GGA-PBEsol predicts that ordered PbSe0.5S0.5 [P4/mmm] has a θD from elastic constants of 215.0 K. GGA-PBE predicts that neutral interstitial O (O(i)) in alpha-titanium (supercell size: 36 atoms, reference: pure elements) has a formation energy of -5.55 eV. GGA-PBE predicts that PdPtTe2 [R3m] has a cell length a of 4.027 Å, a c of 20.26 Å, a mass density of 9.746 g/cm^3, an average nearest-neighbor distance ⟨dNN⟩ of 2.628 Å and a min. internuclear distance of 2.624 Å. PET-OMat-S+D3(BJ) (machine-learned potential) predicts that a Si-on-Al substitution (Si(Al)) in CdAl2S4 (cadmium thioaluminate) [I41/amd] (1/8 substitution) has a substitution energy E_sub of 2.27 eV. r²SCAN gives Al substituting for Sn in SnSi7 [R3] (25% Al) a computed energy gap between occupied and unoccupied states of 0.000 eV. rev-vdW-DF2 predicts that a (010)-oriented surface of palladium nickel germanide (PdNiGe2) [P21/m] (thickness t = 3.5 Å) has a work function of 5.01 eV. rev-vdW-DF2 gives a 2D slab of ordered W0.5Mo0.5O3 [Pmc21] (1 layer thick) an electron band mass of 0.50 m0. PW91 gives a (100)-oriented surface of vanadium tin oxide (VSnO4) [Cmmm] (thickness t = 9.7 Å) (remark: doubtful: it includes the strain energy of another functional's geometry) a surface energy per unit area of 1.09 J/m^2.